| Compound | Symmetry | Case | Method | Remark | Result |
|---|---|---|---|---|---|
| hexagonal HfNiGa | P-62m, no. 189 | (10-11) surface plane, spin polarisation off | DFT (r2SCAN) | - | surface energy 2.1 J/m² |
| triclinic Mn3PaO6 | P1, no. 1 | - | DFT (r2SCAN) | - | formation energy -2.6 eV per atom |
| cubic HfMn | Pm-3m, no. 221 | - | DFT (r2SCAN) | - | shear modulus 18 GPa; Young's modulus 50 GPa |
| orthorhombic NiTeO3 | Pnma, no. 62 | - | r²SCAN+U+rVV10 | - | shear modulus 70 GPa; Young's modulus 177 GPa |
| Mn3FeAl4 | I4/mmm | - | DFT (r2SCAN) | the magnetic order is undecided | magnetic moment 0.0 μB per atom |
| tetragonal AgHg2AlTe4 | I-42m, no. 121 | - | r²SCAN+rVV10 | - | density 6.70 g/cm³; energy above competing phases 2 meV/atom; cohesive energy 2.58 eV/atom |
| tetragonal Na2GaH5 | I4_1/amd, no. 141 | - | the RPA on a reaction (on r²SCAN's orbitals, with some energies from r²SCAN+rVV10) | from its rivals | mean energy to give off all its H2 by the RPA 0.52 eV per molecule |
| CaAsP2 | P-1 | - | DFT (r2SCAN) | - | formation energy -0.7 eV per atom |